Crystal & Space group & Case & Theory & Remark & Result \\
\hline
baddeleyite-type HfO$_{2}$ & - & $\mathrm{V_{O}}$–$\mathrm{F_{O}}$ center, charge state 0, total spin 1/2, O sites with CN = 4 (avg. O–Hf 2.20 Å) and CN = 3 (avg. 2.08 Å), point group ≈ C1 & hybrid DFT (HSE06) & - & net spin on all the F atoms 0.05 electrons; net spin on all the Hf atoms 0.70 electrons; net spin on all the O atoms 0.25 electrons \\
InGaZnO$_{4}$ & P2/m & $\mathrm{Li_{Zn}}$–$\mathrm{F_{O}}$ center, Ga and Zn ordered in rows, charge +2, spin 1, on the O site with 3 In and 1 Zn at a mean 2.12 Å, about C1 symmetry & PBEsol on HSE06 geometries & - & net spin on all the F atoms 0.01 electrons; net spin on all the Ga atoms -0.03 electrons; net spin on all the In atoms 0.00 electrons; net spin on all the Li atoms 0.00 electrons; net spin on all the O atoms 1.89 electrons; net spin on all the Zn atoms 0.14 electrons \\
alpha-quartz GeO2 & P3121 & F on O's site, charge 0, spin 1/2, about C1 symmetry & DD-PBE0 on HSE06 geometries & this charge is never the stable one & net spin on all the F atoms 0.10 electrons; net spin on all the Ge atoms 0.52 electrons; net spin on all the O atoms 0.38 electrons \\
monoclinic ZrO2 & P21/c & F on O's site next to interstitial H, charge +1, spin 1/2, on the O site with 3 Zr at a mean 2.09 Å, about C1 symmetry & DD-PBE0 on HSE06 geometries & this charge is never the stable one & net spin on all the F atoms 0.01 electrons; net spin on all the H atoms 0.01 electrons; net spin on all the O atoms 0.31 electrons; net spin on all the Zr atoms 0.67 electrons \\